DFT results

Q: What does DD-PBE0 on HSE06 geometries give for Si on Al's site next to interstitial H in α-Al2O3 (R-3c) (charge -1, spin 1/2, about C3 symmetry, nucleus: Al with 6 O at 1.84 to 1.98 Å, 3.2 Å from the atom with the most spin, mean of 3 alike) (remark: the isotropic part lacks core polarization)?
A: The a_iso(²⁷Al) is 7.03 MHz and the b(²⁷Al) = (A∥ − A_iso)/2 is 0.82 MHz.

Q: What does DD-PBE0 on HSE06 geometries give for the vacancy-C pair (V_Al–C_N) in wurtzite aluminum nitride (No. 186) (charge -1, spin 1/2, about Cs symmetry, nucleus: Al with 4 N at 1.80 to 1.91 Å, 3.79 Å from the atom with the most spin, mean of 2 alike) (remark: this charge is never the stable one; the isotropic part lacks core polarization)?
A: The a_iso(²⁷Al) is -2.96 MHz and the b(²⁷Al) = (A∥ − A_iso)/2 is 0.30 MHz.